Calculated properties

Task: estimate the optB88-vdW result for the (001) orthorhombic GaPd2Sc2 surface (Immm) (11.5 Å thick film).
Answer: density of states within about 0.2 eV of the Fermi level 0.704 states/eV per atom

Q: What does PBEsol give for the (100) tetragonal Sn2Sc2Mg surface (P4/mbm) (7.4 Å thick film)?
A: The density of states within about 0.2 eV of the Fermi level is 0.722 states/eV per atom.

Task: estimate the PBEsol result for the (100) tetragonal Al2Ga2Ca surface (P4/nmm) (6.4 Å thick film).
Answer: density of states within about 0.2 eV of the Fermi level 0.503 states/eV per atom

Q: What does HSE06 give for the (010) orthorhombic Bi2LaSb2 surface (Cmcm) (13.7 Å thick film)?
A: The density of states within about 0.2 eV of the Fermi level is 0.615 states/eV per atom.